PdSbSe [P213] was studied in r2SCAN, where its density equals 7.82 g/cm³, its energy above competing phases equals -71 meV/atom, its cohesive energy equals 3.50 eV/atom and its states at Fermi level equals 0.42 per eV per atom. When it is measured, the density is 8.09 g/cm³ (milotaite, calculated from X-ray cell).

Sc2Zr3S7 [C2/m] was studied in PBEsol, where its density equals 4.16 g/cm³ and its states at Fermi level equals 0.26 per eV per atom.

Li4Sr3Bi4 [Immm] was studied in r2SCAN+rVV10, where its density equals 6.22 g/cm³, its energy above competing phases equals -3 meV/atom, its cohesive energy equals 2.95 eV/atom and its states at Fermi level equals 0.18 per eV per atom.

Th2RuI2 [P-3m1] was studied in rev-vdW-DF2, where its density equals 8.27 g/cm³, its energy above competing phases equals -86 meV/atom and its states at Fermi level equals 0.20 per eV per atom.

Bi2TeBr [R-3m] was studied in rev-vdW-DF2, where its density equals 7.35 g/cm³ and its energy above competing phases equals 16 meV/atom.

NaBiF4 [I41/a] was studied in r2SCAN, where its density equals 5.99 g/cm³, its energy above competing phases equals 14 meV/atom and its cohesive energy equals 3.89 eV/atom.

Y2MgTe4 [P2/m] was studied in r2SCAN+rVV10, where its density equals 5.31 g/cm³, its energy above competing phases equals 46 meV/atom and its cohesive energy equals 4.37 eV/atom.

Within r2SCAN, hexagonal Y2O2S [P-3m1] is found to have a density of 4.89 g/cm³, an energy above competing phases of -105 meV/atom and a cohesive energy of 6.89 eV/atom. In experiments on it, the density is 4.9 g/cm³ (hexagonal).

Within r2SCAN+rVV10, TiO(SeO4) [Cc] is found to have a density of 3.82 g/cm³, an energy above competing phases of 21 meV/atom and a cohesive energy of 4.91 eV/atom.

Within r2SCAN, K2Mg(CO3)2 [R-3m] is found to have a density of 2.80 g/cm³, an energy above competing phases of -12 meV/atom and a cohesive energy of 5.30 eV/atom. In the lab, it shows a density of 2.671 g/cm³ (single crystal).

LaC8 [P6/mmm] was studied in r2SCAN, where its density equals 3.85 g/cm³, its energy above competing phases equals 46 meV/atom, its cohesive energy equals 7.28 eV/atom and its states at Fermi level equals 0.16 per eV per atom.

Within r2SCAN+rVV10, K2TlSb2 [Pnma] is found to have a density of 4.65 g/cm³, an energy above competing phases of 44 meV/atom and a cohesive energy of 2.37 eV/atom.

Within rev-vdW-DF2, SbIF2 [Cm] is found to have a density of 4.63 g/cm³ and an energy above competing phases of 80 meV/atom.

RaB2S4 [C2/c] was studied in r2SCAN+rVV10, where its density equals 4.17 g/cm³, its energy above competing phases equals 42 meV/atom and its cohesive energy equals 4.90 eV/atom.

Within r2SCAN, Hf2MoSi2 [P4/mbm] is found to have a density of 10.19 g/cm³, a cohesive energy of 6.35 eV/atom and a states at Fermi level of 0.271 per eV per atom.

Within r2SCAN, ScPt [Cmcm] is found to have a density of 10.72 g/cm³, an energy above competing phases of 37 meV/atom, a cohesive energy of 6.14 eV/atom and a states at Fermi level of 0.71 per eV per atom.

Cu2Ag7AuAlO2 [P3m1] was studied in r2SCAN+rVV10, where its density equals 10.11 g/cm³, its cohesive energy equals 4.04 eV/atom and its states at Fermi level equals 0.202 per eV per atom.

La3GaN [R-3c] was studied in PBEsol, where its density equals 6.67 g/cm³ and its states at Fermi level equals 0.58 per eV per atom.

LuY3C4Cl4 [Cm] was studied in r2SCAN+rVV10, where its density equals 4.50 g/cm³, its energy above competing phases equals 37 meV/atom, its cohesive energy equals 6.00 eV/atom and its states at Fermi level equals 0.23 per eV per atom.

NaIrO3 [R-3c] was studied in r2SCAN, where its density equals 8.10 g/cm³, its energy above competing phases equals 77 meV/atom, its cohesive energy equals 4.46 eV/atom and its states at Fermi level equals 0.70 per eV per atom.

NaMgF3 [R3c] was studied in r2SCAN, where its density equals 3.05 g/cm³, its energy above competing phases equals 11 meV/atom and its cohesive energy equals 4.59 eV/atom. Measurements on NaMgF3 (neighborite, perovskite type, Pcmn, Pnma) find a density of 3.058 g/cm³ (X-ray density).

Na2Ca(CO3)2 [R-3] was studied in r2SCAN, where its density equals 2.61 g/cm³, its energy above competing phases equals 14 meV/atom and its cohesive energy equals 5.45 eV/atom. When Na2Ca(CO3)2 (nyerereite, Cmc21) is measured, the density is 2.417 g/cm³.

Within r2SCAN+rVV10, TlPbBi [P63mc] is found to have a density of 11.30 g/cm³, a cohesive energy of 2.58 eV/atom and a states at Fermi level of 0.534 per eV per atom.

BaYb2SiO5 [I4/mcm] was studied in r2SCAN, where its density equals 8.05 g/cm³, its energy above competing phases equals 107 meV/atom and its cohesive energy equals 5.93 eV/atom.